At the r²SCAN level, hydrogen diffusion along the CSL heterointerface of Rh(111) and Ti(0001) (CSL-type match of 16:13 surface cells, in-plane rotation 13.9°, Ti strain 1.6% and 1.6%) (remark: this method missed its lab check; an idealized interface; the defect probably lies lower away from the interface; a lower state lies just beyond the searched zone) shows an energy of the interstitial H above the most stable state of H there of 0.00 eV.